Within HSE06, SrCaPd2P2 in Pmm2 is found to have a N(E) within ~0.4 eV of EF of 0.359 states/eV per atom, an ω_max(Γ) of the simulation cell of 337.9 cm-1, a Poisson's ratio νH in the Hill approximation of 0.319, a longitudinal wave speed cL in a polycrystal of 4.899 km s⁻¹, a polycrystalline shear wave velocity of 2.527 km s⁻¹ and a Debye temperature ΘD from the average sound velocity of 305.2 K.
Within SevenNet-0 (machine-learned potential), neutral Vac_In (site 1 of 3) in Au2In3Sn in P-4m2 (24-site supercell, all Δμ = 0 relative to the elemental phases) is found to have an E_f of 0.46 eV.
HfTiGe in P4/nmm was studied in HSE06, where its N(E) within ~0.4 eV of EF equals 0.578 states/eV per atom.
Within HSE06, the (11-20) surface plane of MnCo3 in P-6m2 (3.7-Å-thick slab) (remark: doubtful: the cells may differ in a second way, such as a distortion that only some of them made, so their differences needn't come from the stated change) is found to have a total magnetic moment per atom of 2.51 μB per atom.
Within HSE06, neutral Vac_In (site 4 of 4) in CaLa2In9 in P4/mmm (cell size N_atoms = 24) is found to have a N(E) within ~0.4 eV of EF of 0.437 states/eV per atom.
A neutral Se vacancy (site 1 of 6) in Cd5ZnSe6 in P3m1 (36-atom cell, from the pure elements) was studied in PBEsol, where its E_f equals 2.61 eV.
Within r2SCAN, BaAu2GeS2Se2 in P21212 is found to have a ΔHf of -0.85 eV per atom.
Y2ScN3 in Cmc21 was studied in MACE-MPA-0 (machine-learned potential) (remark: doubtful), where its bulk modulus K equals 121 GPa.
The (010) surface plane of Fe4Co3PtNi2 in Amm2 (7.2-Å-thick slab) was studied in HSE06, where its computed energy band gap equals 0.00 eV.
Sb_Te (site 2 of 2) in Cd3SeTe2 in P63mc (1-in-12 replacement) was studied in TASK (remark: doubtful: the moment doesn't fit the electron count, so bands are partly filled on this k-mesh), where its net magnetic moment of the simulation cell (spin only) equals 0.552 μ_B and its highest spin moment of any atom equals 0.117 μ_B.
Neutral Vac_Pd (next to 4 As) in Zr3Pd3NiAs4 in Pm (33-site supercell, all Δμ = 0 relative to the elemental phases) was studied in r2SCAN, where its E_f equals 0.88 eV.
The (100) surface plane of Ir2Si in Pnma (13.1-Å-thick slab) was studied in LDA (remark: doubtful: it includes the strain energy of another functional's geometry), where its γ_surf equals 2.82 J m-2.
Within r2SCAN, Ag_Zn in Rb4CdZnSn2 in C2/m (1-in-4 replacement) is found to have a lattice parameter a of 8.605 Å, a length of lattice vector b of 11.38 Å, a c-axis length of 6.675 Å, an avg. dopant–NN distance (2 neighbors) of 2.740 Å and a volume change per atom of 0.093 %.
Within HSE06, MgY2HfO6 in P21/c is found to have a lattice parameter a of 5.390 Å, a length of lattice vector b of 5.657 Å, a c-axis length of 9.502 Å, a density ρ of 6.542 g/cm³, a mean nearest-neighbor separation of 2.101 Å and a conventional unit cell angle β of 123.4 °.
Within r2SCAN, neutral Sn_Te (site 1 of 2) in La6Sn2Te3S in P-1 (cell size N_atoms = 36) is found to have a mean outward displacement of first-shell atoms from the defect site of -0.084 Å and a maximum atomic displacement in the host lattice of 0.112 Å.
Neutral Vac_Ge (next to 4 Ge) in Ge2C in P21 (24-atom simulation cell, Ge-rich chemical potentials) was studied in r2SCAN, where its E_f equals 0.81 eV.